First-principles data

Task: estimate the r2SCAN+rVV10 result for a freestanding Hf0.5Zr0.5O2 membrane with (011) faces and 8 cation layers, derived from the polar oIII polymorph (Pca2_1) (polar c axis, alternating Hf and Zr planes, 3 O adsorbed as peroxide on each surface per 37 Å² cell) (remark: not checked against measurements).
Answer: mean bond length in cation layer 1 (counted from the polarization's positive face) 2.110 Å, mean bond length in cation layer 2 (counted from the polarization's positive face) 2.143 Å, mean bond length in cation layer 3 (counted from the polarization's positive face) 2.116 Å, mean bond length in cation layer 4 (counted from the polarization's positive face) 2.127 Å, mean bond length in cation layer 5 (counted from the polarization's positive face) 2.119 Å and mean bond length in cation layer 6 (counted from the polarization's positive face) 2.125 Å

Task: estimate the r2SCAN+rVV10 result for a (110) slab in vacuum with 4 cation layers cleaved from bulk α-PbO2-type GeO2 (space group Pbcn) (indexed with a = 4.3 Å, b = 5.3 Å, c = 4.8 Å, coverage of 3 H2O per 33 Å² on each surface) (remark: not checked against measurements).
Answer: mean bond length in cation layer 1 (counted from the surface, mean of both faces) 1.889 Å and mean bond length in cation layer 2 (counted from the surface, mean of both faces) 1.890 Å

Task: estimate the r2SCAN+rVV10 result for a freestanding anatase (I41/amd) TiO2 (100) slab with 8 cation layers (2×1 supercell, on each face 2 × (3 O → 2 N) per 72 Å²) (remark: not checked against measurements).
Answer: mean bond length in cation layer 1 (counted from the surface, mean of both faces) 1.874 Å, mean bond length in cation layer 2 (counted from the surface, mean of both faces) 1.926 Å, mean bond length in cation layer 3 (counted from the surface, mean of both faces) 1.959 Å and mean bond length in cation layer 4 (counted from the surface, mean of both faces) 1.943 Å